## monoclinic NaTiBr$_{4}$ in P2/m, No. 10
r2SCAN+U+rVV10 results
theoretical least direct gap: 1.97 eV